DFT results

HSE06 on r²SCAN geometries predicts that a Zn atom (bonded to 4 O at 1.86 to 2.12 Å) in low-density amorphous InGaZnO4 (5.24 g/cm³) (defect-free, quenched sample 3) (remark: such values missed their lab check; a learned potential made the glass) has a quadrupole coupling C_Q of ⁶⁷Zn of 26.6 MHz.
HSE06 on r²SCAN geometries gives a Zn atom (bonded to 4 O at 1.89 to 2.15 Å) in amorphous 1:1:4 indium-gallium-zinc oxide (defect-free, quenched sample 3) (remark: such values missed their lab check; a learned potential made the glass) a quadrupole coupling C_Q of ⁶⁷Zn of -26.5 MHz.
DFT-r2SCAN predicts that a Zn atom (bonded to 5 O; 3.66 Å from the defect) at interstitial H (charge -1; as H on metal; nearest metals Zn at 1.6 Å, Zn at 1.7 Å, Ga at 2.3 Å, Zn at 2.8 Å and In at 3.1 Å) in amorphous 1:3:6 indium-gallium-zinc oxide (remark: such values missed their lab check; a learned potential made the glass; usually not the lowest form at this charge) has a quadrupole coupling C_Q of ⁶⁷Zn of -7.4 MHz and a field-gradient asymmetry η of 0.36.
LAK on r²SCAN geometries predicts that a Zn atom (bonded to 4 O; 3.29 Å from the defect) at an O vacancy holding one H (charge -1; as H on metal; the missing O was bonded to 2 In and 2 Zn; nearest metals Zn at 2.0 Å, In at 2.1 Å, In at 2.3 Å, Zn at 2.4 Å and Ga at 2.7 Å) in amorphous In-Ga-Zn oxide (In:Ga:Zn = 2:1:2) (remark: such values missed their lab check; a learned potential made the glass; it may ionize in a larger cell; metals trap two of the electrons, and in HSE06 such forms are almost never as stable as charge +1) has a quadrupole coupling C_Q of ⁶⁷Zn of 19.8 MHz.
DFT-r2SCAN predicts that a Zn atom (bonded to 4 O; 2.91 Å from the defect) at an O vacancy holding one H (charge +1; as H on metal; the missing O was bonded to 2 Ga and 2 Zn; nearest metals Ga at 1.7 Å, Zn at 2.5 Å, Zn at 2.7 Å, Zn at 3.4 Å and Ga at 3.6 Å) in amorphous gallium zinc oxide with an atomic Ga:Zn ratio of 1:2 (remark: such values missed their lab check; a learned potential made the glass; includes a lasting rearrangement of the glass) has a quadrupole coupling C_Q of ⁶⁷Zn of 34.6 MHz and a field-gradient asymmetry η of 0.66.
LAK on r²SCAN geometries gives a Zn atom (bonded to 5 O at 1.92 to 2.35 Å) in amorphous 2:3:1 indium-gallium-zinc oxide (defect-free, quenched sample 1) (remark: such values missed their lab check; a learned potential made the glass) a quadrupole coupling C_Q of ⁶⁷Zn of 25.3 MHz.
HSE06 on r²SCAN geometries gives a Zn atom (bonded to 4 O; 2.96 Å from the defect) at interstitial H (charge -1; as a hydroxyl; nearest metals Ga at 2.4 Å, In at 2.7 Å, In at 2.8 Å, Zn at 3.0 Å and In at 3.0 Å) in amorphous In-Ga-Zn oxide (In:Ga:Zn = 1:1:2) (remark: such values missed their lab check; a learned potential made the glass; it may ionize in a larger cell; metals trap two of the electrons, and in HSE06 such forms are almost never as stable as charge +1; includes a lasting rearrangement of the glass) a quadrupole coupling C_Q of ⁶⁷Zn of -30.0 MHz.
HSE06 on r²SCAN geometries predicts that a Zn atom (bonded to 4 O and 1 H; to 4 O without the defect; 1.83 Å from the defect) at interstitial H (charge -1; as H on metal; nearest metals Zn at 1.7 Å, Zn at 1.8 Å, Zn at 2.5 Å, Zn at 2.6 Å and Zn at 3.0 Å) in amorphous In-Zn oxide (In:Zn = 1:3) (remark: such values missed their lab check; a learned potential made the glass; usually not the lowest form at this charge; includes a lasting rearrangement of the glass) has a quadrupole coupling C_Q of ⁶⁷Zn of -4.5 MHz.
LAK on r²SCAN geometries gives a Zn atom (bonded to 4 O; 2.51 Å from the defect) at interstitial H (charge +1; as a hydroxyl; nearest metals Zn at 2.5 Å, In at 2.6 Å, Ga at 2.6 Å, In at 2.7 Å and In at 3.0 Å) in amorphous In-Ga-Zn oxide (In:Ga:Zn = 4:1:1) (remark: such values missed their lab check; a learned potential made the glass) a quadrupole coupling C_Q of ⁶⁷Zn of 21.3 MHz.
LAK on r²SCAN geometries gives a Zn atom (bonded to 4 O; 2.76 Å from the defect) at an O vacancy (charge 0; the missing O was bonded to 1 Ga and 2 Zn; nearest metals Zn at 1.3 Å, Ga at 1.8 Å, Zn at 2.8 Å, Ga at 3.0 Å and Zn at 3.1 Å) in amorphous gallium zinc oxide with an atomic Ga:Zn ratio of 2:1 (remark: such values missed their lab check; a learned potential made the glass; includes a lasting rearrangement of the glass) a quadrupole coupling C_Q of ⁶⁷Zn of -33.2 MHz.
DFT-r2SCAN gives a Zn atom (bonded to 5 O; 2.80 Å from the defect) at interstitial H (charge +1; as a hydroxyl; nearest metals In at 2.5 Å, In at 2.7 Å, Zn at 2.8 Å, In at 2.9 Å and In at 3.0 Å) in amorphous 5:1:3 indium-gallium-zinc oxide (remark: such values missed their lab check; a learned potential made the glass; the sign means little, as η is near 1) a quadrupole coupling C_Q of ⁶⁷Zn of -24.8 MHz and a field-gradient asymmetry η of 0.94.
LAK on r²SCAN geometries predicts that a Zn atom (bonded to 4 O; 3.55 Å from the defect) at an O vacancy (charge 0; the missing O was bonded to 1 In and 4 Zn; nearest metals Zn at 1.7 Å, Zn at 1.7 Å, In at 2.3 Å, Zn at 2.3 Å and Zn at 2.4 Å) in amorphous indium zinc oxide with an atomic In:Zn ratio of 1:5 (remark: such values missed their lab check; a learned potential made the glass; it may ionize in a larger cell) has a quadrupole coupling C_Q of ⁶⁷Zn of -11.2 MHz.
DFT-r2SCAN predicts that a Zn atom (bonded to 4 O; 3.58 Å from the defect) at interstitial H (charge -1; as a hydroxyl; nearest metals Zn at 2.5 Å, Zn at 2.5 Å, Zn at 2.6 Å, Zn at 2.6 Å and In at 2.7 Å) in amorphous indium zinc oxide with an atomic In:Zn ratio of 1:2 (remark: such values missed their lab check; a learned potential made the glass; it may ionize in a larger cell; metals trap two of the electrons, and in HSE06 such forms are almost never as stable as charge +1) has a quadrupole coupling C_Q of ⁶⁷Zn of 20.5 MHz and a field-gradient asymmetry η of 0.64.
DFT-r2SCAN gives a Zn atom (bonded to 4 O; to 5 O without the defect; 3.66 Å from the defect) at an O vacancy holding one H (charge -1; as H on metal; the missing O was bonded to 1 In, 1 Ga and 2 Zn; nearest metals Zn at 1.9 Å, Ga at 1.9 Å, In at 2.2 Å, Zn at 2.3 Å and Zn at 3.4 Å) in amorphous In-Ga-Zn oxide (In:Ga:Zn = 5:1:6) (remark: such values missed their lab check; a learned potential made the glass; it may ionize in a larger cell; metals trap two of the electrons, and in HSE06 such forms are almost never as stable as charge +1) a quadrupole coupling C_Q of ⁶⁷Zn of 16.4 MHz and a field-gradient asymmetry η of 0.68.
HSE06 on r²SCAN geometries gives a Zn atom (bonded to 4 O; 3.45 Å from the defect) at an O vacancy (charge 0; the missing O was bonded to 2 In and 1 Ga; nearest metals In at 1.5 Å, In at 1.6 Å, Ga at 2.9 Å, Ga at 3.1 Å and In at 3.4 Å) in amorphous In-Ga-Zn oxide (In:Ga:Zn = 3:1:2) (remark: such values missed their lab check; a learned potential made the glass; it may ionize in a larger cell; includes a lasting rearrangement of the glass) a quadrupole coupling C_Q of ⁶⁷Zn of 25.1 MHz.
LAK on r²SCAN geometries predicts that a Zn atom (bonded to 4 O; 3.42 Å from the defect) at an O vacancy holding one H (charge -1; as H on metal; the missing O was bonded to 2 In and 2 Ga; nearest metals In at 1.5 Å, Zn at 1.7 Å, In at 2.3 Å, Ga at 2.8 Å and Ga at 3.7 Å) in amorphous 4:2:3 indium-gallium-zinc oxide (remark: such values missed their lab check; a learned potential made the glass; metals trap two of the electrons, and in HSE06 such forms are almost never as stable as charge +1) has a quadrupole coupling C_Q of ⁶⁷Zn of -25.5 MHz.
HSE06 on r²SCAN geometries predicts that a Zn atom (bonded to 4 O at 1.90 to 2.13 Å) in amorphous 3:1:1 indium-gallium-zinc oxide (defect-free, quenched sample 3) (remark: such values missed their lab check; a learned potential made the glass; the sign means little, as η is near 1) has a quadrupole coupling C_Q of ⁶⁷Zn of 33.2 MHz.
HSE06 on r²SCAN geometries gives a Zn atom (bonded to 3 O; 3.97 Å from the defect) at an O vacancy (charge +2; the missing O was bonded to 1 Ga and 3 Zn; nearest metals Ga at 2.5 Å, Zn at 2.6 Å, Zn at 2.7 Å, Zn at 2.8 Å and Ga at 3.6 Å) in amorphous gallium zinc oxide with an atomic Ga:Zn ratio of 1:1 (remark: such values missed their lab check; a learned potential made the glass; includes a lasting rearrangement of the glass) a quadrupole coupling C_Q of ⁶⁷Zn of 54.4 MHz.
DFT-r2SCAN predicts that a Zn atom (bonded to 4 O; 3.86 Å from the defect) at an O vacancy holding two H (charge 0; as two H on metals; the missing O was bonded to 1 In, 1 Ga and 2 Zn; nearest metals Ga at 1.9 Å, Zn at 2.1 Å, Zn at 2.1 Å, In at 2.4 Å and Zn at 3.3 Å) in amorphous In-Ga-Zn oxide (In:Ga:Zn = 2:1:3) (remark: such values missed their lab check; a learned potential made the glass) has a quadrupole coupling C_Q of ⁶⁷Zn of 25.1 MHz and a field-gradient asymmetry η of 0.43.
r²SCAN with semicore states gives a Zn atom (bonded to 4 O at 1.92 to 2.00 Å) in amorphous In-Ga-Zn oxide (In:Ga:Zn = 1:3:2) (defect-free, quenched sample 3) (remark: such values missed their lab check; a learned potential made the glass) a quadrupole coupling C_Q of ⁶⁷Zn of 19.9 MHz.
HSE06 on r²SCAN geometries predicts that a Zn atom (bonded to 4 O; 3.99 Å from the defect) at interstitial H (charge -1; as a hydroxyl; nearest metals Ga at 2.4 Å, Zn at 2.6 Å, In at 2.8 Å, In at 2.9 Å and Ga at 3.2 Å) in amorphous In-Ga-Zn oxide (In:Ga:Zn = 1:4:1) (remark: such values missed their lab check; a learned potential made the glass; metals trap two of the electrons, and in HSE06 such forms are almost never as stable as charge +1) has a quadrupole coupling C_Q of ⁶⁷Zn of 33.8 MHz.
DFT-r2SCAN predicts that a Zn atom (bonded to 4 O; 3.71 Å from the defect) at interstitial H (charge -1; as a hydroxyl; nearest metals Ga at 2.5 Å, Ga at 2.6 Å, Ga at 2.9 Å, Ga at 3.0 Å and Zn at 3.2 Å) in amorphous 1:2:1 indium-gallium-zinc oxide (remark: such values missed their lab check; a learned potential made the glass; metals trap two of the electrons, and in HSE06 such forms are almost never as stable as charge +1) has a quadrupole coupling C_Q of ⁶⁷Zn of 16.4 MHz and a field-gradient asymmetry η of 0.68.